Simulation summary

trigonal Na₂CdSTe(11-20) slab in P3m1, no. 156, 6.8 Å thick layer / HSE06 / electron affinity (EA) 2.83 eV
Ta5C2N3 in P-6m2, neutral N vacancy (site 2 of 2), 40-atom cell, from the pure elements / PBEsol / defect formation enthalpy ΔH_f 4.67 eV
NbTi2SiC4 in P3m1 / PET-OMAD-S (machine-learned potential) / lowest q = 0 optical phonon frequency ν_opt (minus sign if imaginary) 94.43 cm-1
hexagonal strontium palladium telluride SrPdTe in P-6m2, no. 187 / PBEsol / cell volume per atom 25.7 Å3/atom
trigonal intermetallic Co₄PdNi(11-20) slab in P3m1, no. 156, 5.1 Å thick layer / PBEsol / net magnetic moment μ 1.35 μ_B/atom
hexagonal BaMnCO₃F₂ in P6₃/m, no. 176, Cl_O center, site fraction 1/18 / r2SCAN / cell spin magnetic moment 29 Bohr magnetons / maximum atom-resolved spin moment 4.324 Bohr magnetons
tetragonal barium iridium rhodium boride BaIrRhB₂ in I-4m2, no. 119, neutral Hᵢ center, relative to the pure elements, supercell of 25 atoms / SCAN (remark: doubtful: it includes the strain energy of another functional's geometry) / defect formation enthalpy ΔH_f -0.66 eV
Lu2ScAlO6 in R3, neutral O interstitial, 40-atom cell, from the pure elements / mBEEF (remark: doubtful: it includes the strain energy of another functional's geometry) / defect formation enthalpy ΔH_f 0.55 eV
tetragonal FeGe₂ (iron digermanide) in I4/mcm, no. 140, (100) facet, 5.8 Å thick layer / HSE06 / E_vac − E_F 4.19 eV
CrPt6Au in P4/mmm, neutral H interstitial, 32-atom cell / PBEsol+DMFT / maximum PM-phase persistent d-shell moment 3.346 Bohr magnetons / maximum equal-time d-shell moment 3.622 Bohr magnetons
tetragonal Zr₃GeO₈ in I-42m, no. 121, Cr_Ge center, site fraction 1/4 / PBEsol / calculated largest spacing between adjacent energy levels near the Fermi level 1.342 eV / calculated HOMO-LUMO energy gap ΔE_HL 1.342 eV
orthorhombic Ga₄SnSb₂S in Fmm2, no. 42 / HSE06 / cell volume per atom 27.2 Å3/atom
triclinic Pb₇S₅Se₂ in P-1, no. 2, neutral Pbᵢ center, 28 atoms per supercell / HSE06 / calculated HOMO-LUMO energy gap ΔE_HL 0.347 eV
monoclinic Na₂ZnPH(100) slab in P2₁/m, no. 11, 12.0 Å thick layer / vdW-DF3-opt1 / calculated VBM–CBM gap 0.84 eV
orthorhombic Ag₂GeS₂Se(110) slab in Cmc2₁, no. 36, 12.0 Å thick layer / LDA / valence band maximum below the vacuum level 5.72 eV
Sc6Zn5Si in Cmmm, (010) surface, 21.0 Å film / HSE06 (remark: doubtful: it includes the strain energy of another functional's geometry) / surface energy per unit area 1.49 J/m^2